DFT results

We ran rVV10 on SeOF₂ [Pca2₁] (at 8 GPa) and found that its theoretical energy gap is 2.93 eV. When AlB2-type VB₂ is calculated with rMS-RPBEl, the density of states within about 0.4 eV of the Fermi energy is 0.381 states/eV per atom. We ran r²SCAN on Ba2N2H [C2/c] (-1% biaxial strain in the (001) plane) and found that its theoretical energy gap is 0.00 eV. We ran SOGGA11 on ordered YTa₀.₅Nb₀.₅O₄ [P2] (remark: doubtful: this method may have relaxed the cell to another structure than the given one) and found that its frequency of the highest optical mode at Γ in the computed cell is 788.1 1/cm and its enthalpy of mixing ΔH_mix from the P2/c end members YTaO₄ and YNbO₄ is 1.641 meV per atom. When PdCuZnAl [P4mm] is calculated with LDA, the density of states within about 0.2 eV of the Fermi energy is 0.286 states/eV per atom and the mean magnitude of the group velocity on the Fermi surface is 9.734 10⁵ m/s. When ordered Ga₀.₆Al₀.₄P₀.₈Sb₀.₂ [R3m] is calculated with PET-OMAD-S (machine-learned potential), the average volume per atom is 21.7 Å³ per atom. When ordered Ga₀.₂₅Al₀.₇₅P₀.₇₅Sb₀.₂₅ [Pmm2] is calculated with PET-OMAD-S (machine-learned potential), the lowest Γ-point phonon frequency excluding acoustic modes (imaginary reported as negative) is 65.23 1/cm. When KNaCdS₂ [I-4m2] is calculated with r²SCAN, the E_f is -1.10 eV atom⁻¹.